DFT results

Within r2SCAN+D3(BJ)-ATM, substitutional Sr on the Ru site (Sr(Ru)) in C54 RuAl2 (1 of 8 replaced) (remark: doubtful) is found to have a cell spin magnetic moment of 0.150 μ_B and a maximum atom-resolved spin moment of 0.015 μ_B. Within r²SCAN, the (10-10) surface of La3NiIn3Ge2 in P-62m (6.5 Å film) is found to have a surface energy σ of 0.88 J/m2.